Ca4ScTe5 in I4/mmm by r2SCAN+rVV10 → DOS(E_F) (with SOC) 0.26 per eV per atom
monoclinic La3 Pt1 Ru1 in P21/c, #14 by DFT-r2SCAN → V/N 28.3 Å^3/atom
tetragonal Ca2 In1 Zn1 in P4/mmm, #123 by DFT-r2SCAN → n(Zn 3d) per atom summed over filled states 10, Zn 3d-band center vs. E_F (occupied states) -7.12 eV, n(In 5s) per atom summed over filled states 1.6, In 5s-band center vs. E_F (occupied states) -5.17 eV, n(In 5p) per atom summed over filled states 3.3, In 5p-band center vs. E_F (occupied states) -1.27 eV
trigonal Ac1 Bi1 O6 Sn1 in P-31c, #163 by DFT-r2SCAN → bulk modulus 122 GPa